With DFT (r2SCAN), we obtain for delafossite GaCuO2 (space group #166) (remark: doubtful) a m_h* (harmonic average over directions) of 1.884 m_e.

Calculations on FeB-type TiSi with optB86b-vdW yield a density of states within about 0.4 eV of the Fermi energy of 0.420 states/eV per atom.

With DFT (r2SCAN), we obtain for TaNbCrMoC2 (space group P3m1) (1 + 1 superlattice) a density ρ of 9.825 g/cm3, a nearest-neighbor distance averaged over all atoms of 2.098 Å, a unit-cell parameter a of 3.059 Å, a unit cell dimension c of 9.296 Å, a mean separation ⟨d⟩ between molybdenum and its 3 closest neighbors of 2.110 Å and a mean separation ⟨d⟩ between chromium and its 3 closest neighbors of 2.013 Å.

Calculations on AlCo4Mn2Ge (space group #129) (SL with (m, n) = (2, 2)) with PET-OMat-S (machine-learned potential) yield a Voigt–Reuss–Hill shear modulus of 102.3 GPa, an E_VRH of 264.4 GPa, a Poisson's ratio from the Hill-averaged bulk and shear moduli of 0.292, an isotropic aggregate V_P of 6.630 km s⁻¹, a polycrystalline transverse sound velocity of 3.590 km s⁻¹ and a θ_D from the mean sound velocity of 526.2 K.